First-principles data

According to r2SCAN with HSE06's shift, a-Si<sub>0.89</sub>Al<sub>0.11</sub>O<sub>0.205</sub>N<sub>1.16</sub> (remark: a learned potential made the glass) has a computed Tauc gap of 4.454 eV and a n(633 nm) of 1.976.
At the hybrid DFT (HSE06) level, amorphous 65.8SiO<sub>2</sub>·27.5Ta<sub>2</sub>O<sub>5</sub>·6.7Y<sub>2</sub>O<sub>3</sub> (remark: a learned potential made the glass) shows a computed E<sub>gap</sub> (incl. tail states) of 5.115 eV.
According to r2SCAN+rVV10, amorphous Sb21Se79 (remark: a learned potential made the glass; this method failed its lab check; its conductivities tend to be low) has an AF thermal conductivity at 600 K of 0.145 W/(m K).
At the r2SCAN+rVV10 level, amorphous 46Ta<sub>2</sub>O<sub>5</sub>·35SiO<sub>2</sub>·19TiO<sub>2</sub> (remark: a learned potential made the glass) shows an optical dielectric constant of 3.81 and a static dielectric constant (electronic + ionic) of 14.1.